{"formula": "amorphous InGaZnO4 with a low mass density of 4.75 g cm⁻³", "case": "O atom (bonded to 2 In and 1 Ga; 3.69 Å from the defect) at an O vacancy holding one H (charge +1; as H on metal; the missing O was bonded to 3 In; nearest metals In at 1.9 Å, In at 2.1 Å, In at 2.1 Å, Zn at 3.2 Å and Zn at 3.4 Å)", "xc": "LAK on r²SCAN geometries", "remark": "such values missed their lab check; a learned potential made the glass", "nuclear quadrupole coupling constant C_Q of ¹⁷O [MHz]": -3.86}
{"formula": "gaseous W(C2H4)(CO)5", "case": "name: pentacarbonyl(ethylene)tungsten", "xc": "r²SCAN-D4//ωB97X-D3(BJ)", "remark": "not checked against measurements", "VIE [eV]": 8.13, "adiabatic IE [eV]": 8.08}
{"formula": "boron-doped GaN, hexagonal BN-like polymorph with planarity enforced, 16.7% cation-site doping", "case": "clamped to the wurtzite phase's (0001) plane at -3% biaxial strain, one quasi-random Ga40B8N48 cell", "xc": "r²SCAN+rVV10", "V/N_cation [Å3]": 22.95, "c/a ratio": 2.007, "mean of the two in-plane normal stresses (positive in tension) [GPa]": -13.8}
{"formula": "gas-phase dissociative attachment (e + WCl2(NH2) → NH2 + WCl2⁻)", "xc": "r²SCAN-D4//ωB97X-D3(BJ)", "remark": "not checked against measurements; a ground state's spin is unsure", "thermodynamic energy threshold E_thr at 0 K [eV]": 2.56}
{"formula": "reaction Ti(CH3)Cl3(g) + Al(CH3)3(g) → TiAl(s) + 1/2 C2H6(g) + 3 CH3Cl(g)", "xc": "optB88-vdW//rev-vdW-DF2", "remark": "this method missed its lab check, putting depositions too far uphill", "E_elec(products) − E_elec(reactants) [eV]": 3.34, "Δ_rG at 200 °C, p_i = 1 bar for every gas [eV]": 2.96, "Δ_rG at 300 °C, p_i = 1 bar for every gas [eV]": 2.86, "Δ_rG at 400 °C, p_i = 1 bar for every gas [eV]": 2.77}
{"formula": "fluorinated wurtzite ZnO (10-10) surface with an F coverage of 11.9 nm⁻²", "case": "reaction Zn* + 2 F* + CH3OH(g) → Zn vacancy + ZnF(OCH3)(g) + HF(g) at a top Zn atom (originally bonded to 4 F and 1 O), 1.34 nm² cell", "xc": "rev-vdW-DF2//r²SCAN+rVV10", "remark": "r2SCAN+rVV10 missed its lab check on which materials etch; the surface is metastable, as it has a lower form", "net reaction energy per atom removed [eV]": 2.54}
{"formula": "adsorbed CHC on Ru(0001) with preadsorbed I at 5.9 atoms/nm²", "case": "1.02 nm² cell", "xc": "rev-vdW-DF2", "remark": "this method missed its lab check on clean surfaces", "formation energy relative to CH4(g) and H2(g) [eV]": 3.02, "change in adsorption energy relative to the clean surface (positive = weaker binding) [eV]": 1.18}
{"formula": "HF on α-cristobalite SiO2(101) with 2.4 trimethylsiloxy and 2.4 OH groups per nm²", "case": "coverage 0.61 per nm², intact", "xc": "ωB97M-V//r²SCAN+rVV10", "remark": "not checked against measurements; one of several forms of this termination", "adsorption energy E_ads (negative = exothermic) [eV]": -0.61}
{"formula": "hydroxylated anatase TiO2(001) surface with a terminal OH density of 4.7 nm⁻²", "case": "reaction O-TiCl3* + H2O → O-TiCl2(OH)* + HCl (co-reactant's ligand exchange; following O-H* + TiCl4 → O-TiCl3* + HCl; the grafted Ti is bonded to one O and one OH of the surface), 1.28 nm² cell", "xc": "r²SCAN+rVV10", "d(H–Cl) at the TS (bond formed) [Å]": 1.84, "d(Ti–O) at the TS (bond formed) [Å]": 2.04, "TS bond length of the O–H bond that is cleaved [Å]": 1.03, "TS bond length of the shorter of the two Ti–Cl bonds that are cleaved [Å]": 3.30, "TS bond length of the longer of the two Ti–Cl bonds that are cleaved [Å]": 3.55, "lower bound on the imaginary frequency of the transition state [cm⁻¹]": 44}
{"formula": "a-InGaZnO (In:Ga:Zn = 4:1:1)", "case": "O atom (bonded to 3 In and 1 Zn; 3.62 Å from the defect) at an O vacancy holding two H (charge +2; as one H on metal and a hydroxyl; the missing O was bonded to 3 In and 1 Zn; nearest metals Zn at 1.9 Å, In at 2.1 Å, In at 2.2 Å, In at 2.4 Å and In at 3.6 Å)", "xc": "r²SCAN", "remark": "not checked against measurements; a learned potential made the glass; without the cell's charged background, about 0.2 eV higher per unit of positive charge; with the core hole its sign may differ", "initial-state O 1s core-level binding energy shift relative to the O average in the defect-free film [eV]": 0.38, "initial-state O 1s core-level shift (CLS) from the same atom's binding energy in the pristine structure [eV]": -0.05}
{"formula": "gas-phase reaction IrCl(CO)3 + HCOOH → Ir(HCOO)(CO)3 + HCl", "xc": "ωB97X-D3(BJ)", "R_Ir–Cl (reacting bond in reactant 1) [Å]": 2.33, "Mayer bond index for the Ir-Cl bond that reacts in the first reactant": 0.75, "Ir Hirshfeld charge (first reactant) [e]": 0.00, "internuclear distance of the reacting H–O bond in the second reactant [Å]": 0.97, "MBO(H–O) for the reacting bond in the second reactant": 0.95}
{"formula": "clean C54-TiSi2(001)", "case": "C atom (in CO; bonded to O, and to Ti of the surface) of reacted CoCp(CO)2 (split into C5H5Co (on Si and Ti), CO (on Ti) and CO (on Si and Ti)), coverage 0.64 per nm²", "xc": "RPBE ΔSCF on r²SCAN+rVV10 geometries", "remark": "its lab check passed, but had no case like this; the thin slab distorts; the surface is metastable, as it has a lower form; other products may be lower", "binding energy E_b of the carbon 1s level with respect to the Fermi energy after calibration to one experimental line [eV]": 285.22}
{"formula": "the Σ29 (423)[11-2] symmetric tilt grain boundary in bcc Nb", "xc": "r²SCAN + Landauer transport", "remark": "this method missed its lab check; may not be converged", "areal resistance [fΩ m²]": 0.563, "mean probability of electron backscattering at the interface [%]": 51.3, "Landauer conductance per unit area [×10¹⁵ S/m²]": 0.9116}
{"formula": "vacancy of W in free-standing monolayer WSSe (Janus 2H)", "xc": "r²SCAN+rVV10 with spin–orbit coupling", "remark": "such values missed their lab check", "(-/2-) charge transition level above the VBM [eV]": 1.80, "(-/2-) charge transition level below the CBM [eV]": -0.22, "absolute (-1/-2) transition level (vacuum level = 0) [eV]": -3.62}
{"formula": "C", "sg": "Fd-3m", "case": "under a constant hydrostatic pressure of 8 GPa, in tension along [100], other stresses relaxed, stress and strain counted from the hydrostatic state", "xc": "r²SCAN", "transverse strain along [010] at 1% tensile strain [%]": -0.1, "transverse strain along [010] at 2.5% tensile strain [%]": -0.2, "transverse strain along [010] at 5% tensile strain [%]": -0.4, "transverse strain along [010] at 7.5% tensile strain [%]": -0.5, "transverse strain along [010] at 10% tensile strain [%]": -0.6, "transverse strain along [010] at 12.5% tensile strain [%]": -0.6}
{"formula": "single gas-phase pair of neutral Cu and Ge atoms", "case": "lowest electronic state found, relative to the separate atoms", "xc": "scalar-relativistic LDA", "remark": "not checked against measurements", "interaction energy at a separation of 0.25 Å [eV]": 9524.3, "interaction energy at a separation of 0.3 Å [eV]": 6242.8, "interaction energy at a separation of 0.35 Å [eV]": 4184.6, "interaction energy at a separation of 0.4 Å [eV]": 2826.0, "interaction energy at a separation of 0.45 Å [eV]": 1978.6, "interaction energy at a separation of 0.5 Å [eV]": 1434.8}
{"formula": "tungsten", "sg": "#229", "case": "N at a vacancy trap site, N next to 5 W", "xc": "r²SCAN", "N LVM energy (lowest of 3 modes, fixed host) [meV]": 64, "energy quantum of the second-highest of the three localised nitrogen vibrations with the host held fixed [meV]": 64, "vibrational quantum hν of N in a rigid host (stiffest of three modes) [meV]": 71}
{"formula": "m-hafnium oxide", "case": "silicon-for-hafnium substitution, in its lowest form at each charge", "xc": "HSE06", "remark": "not checked against measurements", "lowest principal elastic dipole moment at charge 0 (positive sign: defect expands the lattice) [eV]": -17.2, "intermediate eigenvalue of the elastic dipole tensor in charge state 0 (positive for lattice expansion) [eV]": 3.2, "largest principal value of the elastic dipole tensor in charge state 0 (positive for lattice expansion) [eV]": 6.3}
{"formula": "single gas-phase pair of neutral Mo and Os atoms", "case": "lowest electronic state found, spin-unrestricted", "xc": "scalar-relativistic r²SCAN", "spin-squared expectation value ⟨S²⟩ at 0.35 Å": 1.00, "spin-squared expectation value ⟨S²⟩ at 0.4 Å": 0.65, "spin-squared expectation value ⟨S²⟩ at 0.45 Å": 6.01, "spin-squared expectation value ⟨S²⟩ at 0.5 Å": 6.00, "spin-squared expectation value ⟨S²⟩ at 0.6 Å": 6.00, "spin-squared expectation value ⟨S²⟩ at 0.7 Å": 6.00}
{"formula": "hexagonal molybdenum disilicide", "case": "interstitial lithium atom", "xc": "r²SCAN with HSE06 band edges", "remark": "a lower state may be missing; this method missed its lab check", "highest stable charge q [e]": 1, "lower end of the stable charge-state range [e]": 0.00}
{"formula": "gas-phase reaction MoCl3(NH2)2 → MoCl2(NH2)2 + Cl", "xc": "a collision-limit estimate on PBE0-D3(BJ)", "remark": "not checked against measurements", "log10 of the upper limit to the high-pressure-limit rate constant (s⁻¹) at 200 °C": -13.2, "log10 of the upper limit to the high-pressure-limit rate constant (s⁻¹) at 300 °C": -7.8, "log10 of the upper limit to the high-pressure-limit rate constant (s⁻¹) at 400 °C": -4.0}
{"formula": "(10-10) surface of β-Si3N4 with NH2 and NH coverages of 4.5 and 4.5 nm⁻²", "case": "surface Si atom (bonded to 4 N; 1.7 Å below the surface's top heavy atom; one of 6 alike)", "xc": "HSE06 ΔSCF on r²SCAN+rVV10 geometries", "remark": "its lab check passed, but had no case like this", "Si 2p3/2 binding energy (referenced to the vacuum level, calibrated to one measured line) [eV]": 105.70, "binding energy offset of the silicon 2p3/2 photoemission peak from the substrate's own peak [eV]": 0.11}
{"formula": "shorted metal-ferroelectric-metal structure of Pca2_1 Hf0.5Zr0.5O2(111) with Ru(0001) as top and bottom electrodes", "case": "6 cation planes thick, ordered alloy, hcp Ru strained to fit the film, abrupt single-domain model, polarization counted from cubic fluorite, with 1 O removed for each outermost cation at its top interface, polarized away from the top interface", "xc": "r²SCAN+rVV10", "remark": "not checked against measurements; includes any change in the interface's reconstruction", "formation energy of the O-deficient interface from the stoichiometric one, referenced to O2 at 0 K without correction [eV per O removed]": 4.24}
{"formula": "gas-phase protolysis Ru(dmpd)2 + HCOOH → Ru(HCOO)(dmpd) + Hdmpd", "case": "Hdmpd: 2,4-dimethyl-1,3-pentadiene, dmpd: 2,4-dimethylpentadienyl", "xc": "ωB97X-D3(BJ)", "d(Ru–O) of the new bond in the first product [Å]": 2.13, "Ru–O Mayer bond order in the first product (new bond)": 0.79, "partial atomic charge (Hirshfeld) on Ru in product 1 [e]": 0.43, "r(H–C) for the bond formed in the second product [Å]": 1.10, "BO_Mayer(H–C) of the new bond in product 2": 0.96}
{"formula": "F⁻ production by DEA to gas-phase HfFCl with HfCl as the neutral fragment", "xc": "B2GP-PLYP-D3(BJ)//ωB97X-D3(BJ)", "remark": "not checked against measurements; spin-contaminated", "thermodynamic energy threshold E_thr at 0 K [eV]": 3.49}
{"formula": "*CH2CNCH → *CHCNCH + *H on the Al/Ir-terminated IrAl(110) facet", "xc": "harmonic transition-state theory on rev-vdW-DF2", "remark": "this method missed its lab check on barriers", "log10 of the rate constant of the forward reaction in s⁻¹ at 200 °C": 8.8, "log10 of the rate constant of the forward reaction in s⁻¹ at 300 °C": 9.5, "log10 of the rate constant of the forward reaction in s⁻¹ at 400 °C": 10.0, "lg(k_rev/s⁻¹) at 300 °C, site-normalised, unit coverages": 7.3}
{"formula": "gaseous ZnMe(hmds)", "case": "name: (bis(trimethylsilyl)amido)(methyl)zinc", "xc": "r²SCAN-D4//ωB97X-D3(BJ)", "remark": "not checked against measurements; the ion is at best metastable", "adiabatic electron affinity E_ea [eV]": -0.03, "vertical detachment energy of the anion [eV]": 1.15}
{"formula": "Si(100)-(2×1) with one OH and one H on each dimer (OH all on the same side of the row) and adsorbed W(CO)6", "case": "coverage 0.85 per nm², intact", "xc": "r²SCAN+rVV10", "remark": "not checked against measurements", "adsorption energy E_ads (negative = exothermic) [eV]": -0.49}
{"formula": "trimolybdenum silicide", "sg": "#223", "case": "(110) surface plane, outer planes as cut: Si2/Mo2/Mo2/Mo2 at depths of 0.0/0.9/1.7/2.6 Å", "xc": "RPBE//rev-vdW-DF2", "remark": "not checked against measurements", "workfunction [eV]": 4.5}
{"formula": "(111) CaF2", "case": "reaction Ca(CH3)2* → Ca vacancy + Ca(CH3)2(g) at a top Ca atom (originally bonded to 7 F), 1.52 nm² cell", "xc": "r²SCAN+rVV10", "remark": "not checked against measurements", "E_des of the etch product [eV]": 5.73}
{"formula": "transition state of the gas-phase reaction HfCp2Cl2 + SiH3NHSiH3 → Hf(N(SiH3)2)CpCl2 + CpH", "case": "singlet path; second reactant: a molecular model of an imide bridge; surface modeled: silicon nitride", "xc": "ωB97X-D3(BJ)", "magnitude of the imaginary wavenumber [cm⁻¹]": 1222, "net Hirshfeld charge on the first reactant moiety [e]": 0.10}
{"formula": "Si–O bond cleavage in Si(OH)3-OGe(OH)3, a cluster model of oxidized SiGe, via acidic hydrolysis with H3O⁺ in aqueous solution", "case": "3 further explicit waters, etchant at 1 mol/L, associative path", "xc": "ωB97M-V/C-PCM//B3LYP-D4", "remark": "this method missed its lab check; the change with temperature is unreliable; probably too high, as the hydronium must stay beside the bond", "log10(k_Eyring/s⁻¹) per bond at 80 °C with 1 mol/L etchant": -2.7, "log10(k_Eyring/s⁻¹) per bond at 160 °C with 1 mol/L etchant": -2.0}